a-SiO2 with an OH site density of 4.1 sites/nm², reaction [C6H6O3P]* + Ru(tmm)(CO)3 → [C6H6O3P]Ru(tmm)(CO)2* + CO (Ru(tmm)(CO)3 = tricarbonyl(trimethylenemethane)ruthenium) at a full inhibitor layer of phenylphosphonic acid (bound by PhPO3H2 + OH* → PC6H6O3* + H2O; 3.4 per nm²), 1.45 nm² cell by r2SCAN+rVV10 (remark: not checked against measurements; one patch of a glass that a learned potential made; the slab has a lower form) => ΔE, separated reactants → adsorbed products 0.95 eV, overall reaction energy, separated reactants to separated products 1.12 eV
bare Ru(0001), tricarbonyl(trimethylenemethane)ruthenium adsorbed on a full inhibitor layer of acetone (bound by acetone → C3H5O* + ½ H2; 4.4 per nm²), 1.57 nm² cell by r2SCAN+rVV10 (remark: it binds more strongly between the inhibitors) => d_min(H_molecule–H_inhibitor) 2.17 Å, vertical position of the precursor's Ru atom relative to the topmost non-hydrogen atom of the unperturbed layer, positive above 1.7 Å, net Bader charge on the adsorbed molecule -0.02 e
clean TiN(100), Mo(CO)6 adsorbed on a full inhibitor layer of butyltrihydroxysilane (bound by Si(nBu)(OH)3 → SiC4H11O3* + ½ H2; 5.6 per nm²), less one molecule per cell,, 1.78 nm² cell by transition-state theory on optB88-vdW//r2SCAN+rVV10 (remark: not checked against measurements; its electronic state is in doubt; with estimated vibrations) => Arrhenius activation energy of molecular desorption at 250 °C 0.69 eV, log10 of the first-order rate constant for molecular desorption in s⁻¹ at 150 °C 8.2, log10 of the first-order rate constant for molecular desorption in s⁻¹ at 250 °C 9.8, log10 of the first-order rate constant for molecular desorption in s⁻¹ at 350 °C 10.8
clean tungsten (110) surface, reaction Hf(NMe2)4 → C8H23HfN4* + H* (by C-H scission; Hf(NMe2)4 = tetrakis(dimethylamido)hafnium) at a full inhibitor layer of benzoic acid (bound by PhCOOH → C7H5O2* + ½ H2; 2.0 per nm²), 1.48 nm² cell, gas at 10 Pa by transition-state theory on r2SCAN+rVV10 (remark: not checked against measurements; with estimated vibrations) => Arrhenius parameter E_a for the rate constant from the adsorbed state at 250 °C 0.69 eV, log10 of the prefactor of the reaction from the adsorbed state in s⁻¹ at 250 °C 8.5, log10 of the first-order rate constant for reaction of the adsorbed species, in s⁻¹, at 250 °C 1.9, log10(k_rev/s⁻¹) at 250 °C 3.8, log10 of the reactive sticking probability at 250 °C -9.6
clean copper (100) surface, reaction Ru(EtCp)2 → C14H17Ru* + H* (by C-H scission; Ru(EtCp)2 = bis(ethylcyclopentadienyl)ruthenium) at a full inhibitor layer of butanethiol (bound by BuSH → C4H9S* + ½ H2; 5.9 per nm²), less one molecule per cell,, 1.01 nm² cell, gas at 10 Pa by transition-state theory on r2SCAN+rVV10 (remark: not checked against measurements; a higher saddle may lie on the way; a surface atom is drawn up, over an unknown barrier; assumes that the H is carried off; crowded by its periodic images; the reference layer relaxed to a lower form; with estimated vibrations) => log10(net TOF / s⁻¹) at 150 °C, without competing reactions -22.3, log10(net TOF / s⁻¹) at 250 °C, without competing reactions -18.2, log10(net TOF / s⁻¹) at 350 °C, without competing reactions -15.4
a-HfO2 with an OH site density of 6.7 sites/nm², HfCl4 adsorbed on a full inhibitor layer of phenylphosphonic acid (bound by PhPO3H2 + OH* → PC6H5O3* + H* + H2O; 3.3 per nm²), 1.19 nm² cell by transition-state theory on ωB97M-V//r2SCAN+rVV10 (remark: not checked against measurements; it binds more strongly between the inhibitors; one patch of a glass that a learned potential made; rates may be too high at low temperature; with estimated vibrations) => Arrhenius activation energy of molecular desorption at 250 °C 1.39 eV, log10 of the first-order rate constant for molecular desorption in s⁻¹ at 150 °C 2.1, log10 of the first-order rate constant for molecular desorption in s⁻¹ at 250 °C 5.3, log10 of the first-order rate constant for molecular desorption in s⁻¹ at 350 °C 7.5
clean cobalt (0001) surface, reaction C4H10O3P* → C4H10O2P* + O* at a full inhibitor layer of butylphosphonic acid (bound by BuPO3H2 → PC4H10O3* + ½ H2; 5.4 per nm²), 1.47 nm² cell by transition-state theory on r2SCAN+rVV10 (remark: this method missed its lab check on layers' densities and losses; the products may lie far above their lowest places; with estimated vibrations) => log10(k_rev/s⁻¹) at 250 °C 9.8
clean platinum (111) surface, reaction [C5H4N]* + MoCl5 → Cl* + [C5H4N]MoCl4* at a full inhibitor layer of pyridine (bound by pyridine → C5H4N* + ½ H2; 4.2 per nm²), 1.67 nm² cell, gas at 10 Pa by transition-state theory on rev-vdW-DF2//r2SCAN+rVV10 (remark: not checked against measurements; each molecule is taken to wait as the bound ion; from a constrained structure, not a true saddle; the adsorbed precursor is ionized, so this holds only at about one per cell; the product can fall back, so it assumes a further step that takes 1 s; with estimated vibrations) => log10(net TOF / s⁻¹) at 250 °C, without competing reactions -17.1, log10(net TOF / s⁻¹) at 400 °C, without competing reactions -13.7, log10(net TOF / s⁻¹) at 550 °C, without competing reactions -13.4
Si0.5Ge0.5(100)-(2×1), with one H on each dimer atom, reaction Si-H* + RuO4 → Si-(RuO4·H)*, 1.22 nm² cell, gas at 10 Pa by transition-state theory on r2SCAN+rVV10 (remark: this method missed its lab check on sticking probabilities; a lower, reacted state exists; one random arrangement of the alloy) => Arrhenius parameter E_a for the rate constant from the adsorbed state at 250 °C 0.08 eV, log10 of the prefactor of the reaction from the adsorbed state in s⁻¹ at 250 °C 12.4, log10 of the first-order rate constant for reaction of the adsorbed species, in s⁻¹, at 250 °C 11.7, log10(k_rev/s⁻¹) at 250 °C -10.9, log10 of the reactive sticking probability at 250 °C -0.5
amorphous MoO3 with 4.1 OH/nm² (model of the native oxide on Mo), reaction [C6H6N]* + Ru(tmm)(CO)3 → [C6H6N]Ru(tmm)(CO)2* + CO (Ru(tmm)(CO)3 = tricarbonyl(trimethylenemethane)ruthenium) at a full inhibitor layer of aniline (bound by aniline + OH* → C6H6N* + H2O; 2.7 per nm²), less one molecule per cell,, 1.46 nm² cell, gas at 10 Pa by transition-state theory on optB88-vdW//r2SCAN+rVV10 (remark: not checked against measurements; a structure isn't fully relaxed; from a constrained structure, not a true saddle; one patch of a glass that a learned potential made; with estimated vibrations) => log10(net TOF / s⁻¹) at 150 °C, without competing reactions -15.7, log10(net TOF / s⁻¹) at 250 °C, without competing reactions -12.6, log10(net TOF / s⁻¹) at 350 °C, without competing reactions -10.7
pristine amorphous Al2O3, reaction Ru(PhEt)(Et-chd) → Ru(PhEt)* + Et-chd (Ru(PhEt)(Et-chd) = (1-ethyl-1,4-cyclohexadiene)(ethylbenzene)ruthenium), 1.11 nm² cell, gas at 10 Pa by transition-state theory on optB88-vdW//r2SCAN+rVV10 (remark: r2SCAN+rVV10 missed its lab check on sticking probabilities; a higher saddle may lie on the way; a lower path may exist; crowded by its periodic images; includes a rearrangement of the surface; one patch of a glass that a learned potential made; the saddle may be that of another motion) => log10(net TOF / s⁻¹) at 150 °C, without competing reactions -6.2, log10(net TOF / s⁻¹) at 250 °C, without competing reactions -1.7, log10(net TOF / s⁻¹) at 350 °C, without competing reactions 1.1, log10(net TOF / s⁻¹) at 450 °C, without competing reactions 1.9